Computed values

## gaseous Ti(OMe)4(SMe2)⁻, doublet, anion of: (dimethyl sulfide)tetramethoxotitanium
ωB97X-D3(BJ) results
shortest Ti-O distance (center to ligand): 1.926 Å
longest Ti-O distance (center to ligand): 1.954 Å
Ti-S distance: 2.733 Å
smallest O-Ti-O angle: 97 degrees
largest O-Ti-O angle: 127 degrees
smallest O-Ti-S angle: 81 degrees